Within r2SCAN, stannite InZn2CuS4 is found to have a band gap pressure coefficient of 55.2 meV/GPa, a computed V(dE_g/dV) of -4.22 eV, a computed direct-gap volume deformation potential a_V of -4.22 eV and an incompressibility K of 76.4 GPa. Within r2SCAN+U, Cu3TiO4 (P2/m) is found to have a band gap pressure coefficient of 7.4 meV/GPa, a computed V(dE_g/dV) of -0.92 eV, a logarithmic volume derivative of the magnetic moment of 0.14 and an incompressibility K of 123 GPa.